Simulation summary

Calculations on cubic NbO$_3$Sr (2 1 1) with r2SCAN+rVV10 yield an E$_{surf}$ of 1.7 J/m2.
With DFT-r2SCAN, we obtain for the (110) surface of La2Au3Ge [Fmmm] an E$_{surf}$ of 0.9 J/m2.
Calculations on InNb$_5$ (1 0 1) [C2/m, No. 12] with DFT-r2SCAN yield an E$_{surf}$ of 2.1 J/m2.
With r2SCAN+rVV10, we obtain for the (10-10) surface of Hg3In2Se5S [R3] an E$_{surf}$ of 0.4 J/m2.
With DFT-r2SCAN, we obtain for the (152) surface of HgZn4TeSe4 [Imm2] an E$_{surf}$ of 0.3 J/m2.
With DFT-r2SCAN, we obtain for the (110) surface of NiMn2S4 [Imma] an E$_{surf}$ of 0.6 J/m2.
With DFT-r2SCAN, we obtain for OTi$_3$Zn$_2$ (2 1 0) [P4$_1$32, No. 213] an E$_{surf}$ of 2.0 J/m2.
Calculations on the (221) surface of Ti3Ge2 [P4/mbm] with DFT-r2SCAN yield an E$_{surf}$ of 1.8 J/m2.